Task: estimate the r2SCAN result for Cu substituting for Ni (11-fold site) in Ni6HfGe4 in P-6m2 (1 in 18).
Answer: density of states within about 0.4 eV of the Fermi energy 0.470 states/eV per atom

Q: What does LDA (VWN) give for Ru2Ni3Al5 in No. 65?
A: The density of states within about 0.4 eV of the Fermi energy is 0.439 states/eV per atom.

Q: What does HISS give for a neutral Lu-on-Al antisite in LuAlSi in Cmcm (36-atom cell)?
A: The density of states within about 0.4 eV of the Fermi energy is 0.256 states/eV per atom.

Q: What does r2SCAN give for Mn substituting for Ti in TiNb2Ru3 in P4/mmm (1 in 4)?
A: The density of states within about 0.4 eV of the Fermi energy is 0.841 states/eV per atom, the spin polarization near EF is 15.82 %, the net spin magnetic moment per cell is 6.2 Bohr magnetons and the highest spin magnetic moment among all atomic sites is 4.062 Bohr magnetons.

Task: estimate the HISS result for a neutral C vacancy (next to 3 Mo and 3 Zr) in Ti2ZrMoC4 in R3m (32-atom cell) (remark: doubtful: the average over energy may be far from the value at the Fermi level itself, and can even change the other way).
Answer: density of states within about 0.4 eV of the Fermi energy 0.200 states/eV per atom

Q: What does HSE06 give for Nb3WCr8 in No. 156?
A: The density of states within about 0.4 eV of the Fermi energy is 0.701 states/eV per atom.

Q: What does PBEsol give for the neutral Cu vacancy (V_Cu) (next to 10 Cu and 2 Rh) in RhCu7 in No. 225 (32-atom cell)?
A: The density of states within about 0.4 eV of the Fermi energy is 0.525 states/eV per atom.

Task: estimate the PBEsol result for Zr substituting for V in Mg2VO4 in Fd-3m (1 in 4).
Answer: density of states within about 0.4 eV of the Fermi energy 0.284 states/eV per atom, spin polarization near EF 99.17 %, net spin magnetic moment per cell 3 Bohr magnetons and highest spin magnetic moment among all atomic sites 0.899 Bohr magnetons

Task: estimate the PBEsol result for Nb substituting for U in UGeTe in I4/mmm (25% Nb).
Answer: density of states within about 0.4 eV of the Fermi energy 1.635 states/eV per atom, spin polarization near EF 68.13 %, net spin magnetic moment per cell 5.969 Bohr magnetons and highest spin magnetic moment among all atomic sites 1.786 Bohr magnetons

Task: estimate the HSE06 result for Mo substituting for V in Cd2InVAs4 in I-4 (1 in 4).
Answer: density of states within about 0.4 eV of the Fermi energy 0.178 states/eV per atom

Task: estimate the HSEsol result for Au4CuGa2 in No. 55.
Answer: density of states within about 0.4 eV of the Fermi energy 0.253 states/eV per atom

Q: What does r2SCAN give for a neutral Hf antisite on the Mg site (Hf_Mg) (site 2 of 2) in Mg3HfZr12 in No. 123 (32-atom cell)?
A: The density of states within about 0.4 eV of the Fermi energy is 1.121 states/eV per atom.

Q: What does LDA give for the neutral Y vacancy (V_Y) (site 2 of 2) in Y6Sb5Se in No. 12 (36-atom cell)?
A: The density of states within about 0.4 eV of the Fermi energy is 0.218 states/eV per atom.

Q: What does optB88-vdW give for a Sn-for-In substitution (Sn_In) in PdAu5In2 in No. 55 (1 in 8)?
A: The density of states within about 0.4 eV of the Fermi energy is 0.356 states/eV per atom.

Task: estimate the HSE06 result for a neutral H interstitial defect (H_i) in MgLaRu in No. 157 (27-atom cell).
Answer: density of states within about 0.4 eV of the Fermi energy 0.400 states/eV per atom

Q: What does r2SCAN+SOC give for a Li-for-Zn substitution (Li_Zn) in LaPt4Zn in No. 65 (1 in 6)?
A: The density of states within about 0.4 eV of the Fermi energy is 0.439 states/eV per atom.